Computed values

Compound; Case; Functional; Remark; Reaction threshold energy from thermochemistry at 0 K [eV]
the gas-phase dissociative electron attachment e⁻ + CF2=CFCH=CH2 → CH2CHCCF2⁻ + F; parent molecule: 1,1,2-trifluoro-1,3-butadiene; CCSD(T)//ωB97X-D3(BJ); not checked against measurements; 3.08
gas-phase ion-pair dissociation e⁻ + AsO2Cl → AsOCl⁺ + O⁻ + e⁻; -; PBE0-D3(BJ)//ωB97X-D3(BJ); not checked against measurements; 11.97
F-atom loss on electron ionization of gaseous SiOF (products: SiO⁺ + F + 2 e⁻); -; PBE0-D3(BJ)//ωB97X-D3(BJ); not checked against measurements; 15.07
SiHCl2 + H⁻ channel of DEA to gaseous SiH2Cl2; -; ωB97M-V//ωB97X-D3(BJ); not checked against measurements; 3.14
F-atom loss on electron ionization of gaseous AlF(NH2)2 (products: Al(NH2)2⁺ + F + 2 e⁻); -; CCSD(T)//ωB97X-D3(BJ); not checked against measurements; 13.57
gas-phase dissociative electron attachment e⁻ + Mo(CNMe) → Mo + CNMe⁻ (as loosely held pieces); CNMe: methyl isocyanide; ωB97M-V//ωB97X-D3(BJ); "not checked against measurements; a ground state's spin is unsure"; 0.71
the gas-phase dissociative electron attachment e⁻ + ZrF(OH) → Zr(OH)⁻ + F; -; r2SCAN-D4//ωB97X-D3(BJ); "not checked against measurements; a ground state's spin is unsure"; 6.26
gas-phase dissociative electron attachment e⁻ + InMe(NH2)2 → InMe(NH2)⁻ + NH2; -; CCSD(T)//ωB97X-D3(BJ); "not checked against measurements; a structure keeps a stray imaginary mode"; 1.63